Calculated properties

HSE06 on r2SCAN+rVV10 geometries predicts that perovskite BaTiO$_3$:Sr,Hf (2 Sr_Ba + 2 Hf_Ti per 8 f.u.) (one quasi-random cell, stress-free) (remark: not checked against measurements) has a formation energy relative to 0.75 perovskite BaTiO$_3$ + 0.25 perovskite SrHfO$_3$ of -7.2 meV per formula unit.